Calculated properties

tetragonal HfCuGe2 (P4/nmm, tetragonal), (100) face, 3.8 Å thick film by hybrid DFT (HSE06) -> work function 4.48 eV
orthorhombic FeZnSnO4 (Imma, orthorhombic), neutral H at an interstitial site (H_i), 28-atom host supercell by HISS -> net spin moment of the cell 16.19 μB, largest spin moment on one atom 3.626 μB